First-principles data

DFT (r2SCAN) gives L12-ordered Fe3Pt a density of 11.5 g/cm³.
r2SCAN+rVV10 predicts that tetragonal AgPbOBr (P4/nmm) has an electron mass (in the ab plane) of 0.28 m_e and an electron mass (along c) of 0.32 m_e.
r2SCAN+rVV10 gives monoclinic Na2PbNpBr8 (P2/m) an energy of formation of -1.5 eV/atom.
DFT (r2SCAN) predicts that rhombohedral La3RhPt8 (R-3m) has a reflectance (450 nm) of 56 %, a reflectance (550 nm) of 59 %, a reflectance (633 nm) of 62 % and a reflectance (650 nm) of 62 %.
r2SCAN+rVV10 shifted to the HSE06 gap gives CdIn2Cl4 (Pbam) a refractive index at long wavelengths of 2.15, an electronic permittivity of 4.63, a refractive index at 589 nm of 2.30, a birefringence at long wavelengths of 0.055, a birefringence at 589 nm of 0.161 and an onset of direct absorption at 1 per μm of 2.54 eV.
r2SCAN+rVV10 predicts that SrZnSnSe4 (Ama2) has a quadrupole coupling size (Zn) of 9.06 MHz, a highest NQR line (Zn) of 2.48 MHz, a field gradient Vzz (Sn) of -5.98 ×10²¹ V/m² and a field gradient's asymmetry (Sn) of 0.24.
DFT (r2SCAN) gives cubic Pu3Ga (Pm-3m) a mean Bader basin volume (Pu) of 24.4 Å³ and a mean Bader basin volume (Ga) of 25.1 Å³.
DFT (r2SCAN) predicts that Mn4GaAlC2 (P-6m2) has a plasma frequency of 2.61 eV, a rms Fermi velocity of 2.84 ×10⁵ m/s, a resistivity times mean free path of 23.1 ×10⁻¹⁶ Ω m², a lowest plasma frequency of 1.95 eV, a highest plasma frequency of 2.88 eV and a resistivity times mean free path along best axis of 21.2 ×10⁻¹⁶ Ω m².